DFT results

Q: What does RPBE give for the (100) Hf3PSe3 surface (I4_132) (slab: large)?
A: The RPBE-calculated adsorption energy E_ads for NH3 is -0.81 eV.